Calculated properties

| Crystal | Space group | Method | Remark | Result |
|---|---|---|---|---|
| KNaRuOsO₆ | R3̄ | r2SCAN+rVV10 | - | largest atomic moment 0.78 μB; magnetisation 0.00 T; lead of parallel spins over the best other order -40 meV per magnetic atom |
| Ho₂TcH₆ | Fm3̄m | r2SCAN meta-GGA | 4f moments left out | largest atomic moment 0.09 μB; magnetisation 0.05 T; size of the spin polarisation at Fermi level 14 % |
| FeV₂O₆ | C2/c | r2SCAN+U | the magnetic order is undecided | largest atomic moment 3.46 μB; magnetisation 0.37 T; lead of parallel spins over the best other order 0.0 meV per magnetic atom |
| Cs₈AuTl₆In₅ | R3̄c | r2SCAN+rVV10 | the magnetic order is undecided | largest atomic moment 0.02 μB; magnetisation 0.01 T; size of the spin polarisation at Fermi level 3 % |
| TcCo₃Si₄ | R3 | r2SCAN meta-GGA | - | largest atomic moment 0.75 μB; magnetisation 0.25 T; size of the spin polarisation at Fermi level 55 %; lead of parallel spins over the best other order 13.8 meV per magnetic atom |
| Zn₄NiO₅ | P1 | r2SCAN+U | the magnetic order is undecided | largest atomic moment 1.66 μB; magnetisation 0.20 T; lead of parallel spins over the best other order 0.0 meV per magnetic atom |
| double perovskite La₂NiRuO₆ | - | r2SCAN meta-GGA | - | largest atomic moment 1.57 μB; lead of parallel spins over the best other order -10.8 meV per magnetic atom |
| VP2O7 | Fdd2 | r2SCAN+U | - | largest atomic moment 0.72 μB; magnetisation 0.00 T; lead of parallel spins over the best other order -1 meV per magnetic atom |
| MnVSiO₄ | Imma | r2SCAN+U | - | largest atomic moment 4.17 μB; magnetisation 0.00 T; lead of parallel spins over the best other order -210 meV per magnetic atom |
| Cr₄Al₃B₄ | Immm | r2SCAN meta-GGA | - | largest atomic moment 0.89 μB; magnetisation 0.00 T; size of the spin polarisation at Fermi level 0.00 %; lead of parallel spins over the best other order -15 meV per magnetic atom |
| FeSi₂O₅ | Cccm | r2SCAN+U | - | largest atomic moment 3.32 μB; magnetisation 0.00 T; lead of parallel spins over the best other order -39 meV per magnetic atom |
| Ac2Cu2O5 | Pbam | r2SCAN+U | - | largest atomic moment 0.64 μB; magnetisation 0.00 T |
| YMnAsO₆ | P312 | r2SCAN meta-GGA | - | largest atomic moment 2.47 μB; magnetisation 0.00 T; lead of parallel spins over the best other order -4.2 meV per magnetic atom |
| PbYMn₂Te₈ | P4mm | r2SCAN+rVV10 | - | largest atomic moment 4.18 μB; magnetisation 0.00 T; size of the spin polarisation at Fermi level 0.00 %; lead of parallel spins over the best other order -383 meV per magnetic atom |
| FeSbAs | Pmn2₁ | r2SCAN meta-GGA | - | largest atomic moment 1.86 μB; magnetisation 0.00 T; size of the spin polarisation at Fermi level 0.00 %; lead of parallel spins over the best other order -16 meV per magnetic atom |
| La₃Ir | Pnma | r2SCAN meta-GGA | - | largest atomic moment 0.07 μB; magnetisation 0.06 T; size of the spin polarisation at Fermi level 2 % |
| TlPbMn₂SeBr₅ | Amm2 | HSEsol | - | largest atomic moment 4.48 μB; magnetisation 0.00 T; lead of parallel spins over the best other order -14 meV per magnetic atom |
| CaCu₃O₄ | Pm3̄n | r2SCAN+U | - | largest atomic moment 0.59 μB; magnetisation 0.00 T; lead of parallel spins over the best other order -73.8 meV per magnetic atom |
| SrMnSbO₆ | P312 | r2SCAN meta-GGA | - | largest atomic moment 2.00 μB; magnetisation 0.19 T; lead of parallel spins over the best other order 14 meV per magnetic atom |
| Ni₁₁O₁₈ | C2/m | r2SCAN+U | - | largest atomic moment 1.65 μB; magnetisation 0.00 T; lead of parallel spins over the best other order -83 meV per magnetic atom |
| RbCrVO₃F₃ | Pnma | r2SCAN+U | the magnetic order is undecided | largest atomic moment 2.36 μB; magnetisation 0.28 T; lead of parallel spins over the best other order 0.0 meV per magnetic atom |
| KCoMn₂O₆ | P3̄1m | r2SCAN+U | the magnetic order is undecided | largest atomic moment 2.66 μB; magnetisation 0.52 T; lead of parallel spins over the best other order 0.0 meV per magnetic atom |
| MnFeNi6 | Fm-3m | r2SCAN meta-GGA | - | largest atomic moment 3.51 μB; magnetisation 1.44 T; size of the spin polarisation at Fermi level 29 %; lead of parallel spins over the best other order 109 meV per magnetic atom |
| CsCo₂P₂ | I4/mmm | r2SCAN meta-GGA | the magnetic order is undecided | largest atomic moment 0.30 μB; magnetisation 0.00 T; size of the spin polarisation at Fermi level 0.00 %; lead of parallel spins over the best other order -1 meV per magnetic atom |